Computed values

the intrinsic stacking fault on (111) in a random diamond-cubic Si0.833Ge0.167 alloy (no segregation) was studied in PBEsol on r²SCAN geometries (remark: the same calculation in r2SCAN missed its lab check), where its fault energy per unit area equals 37.8 mJ/m².
Within r2SCAN meta-GGA, the I2 stacking fault on (0001) in Re [P63/mmc] (under 2% compressive biaxial strain in the plane) (remark: not checked against measurements) is found to have a planar fault energy of 208 mJ/m².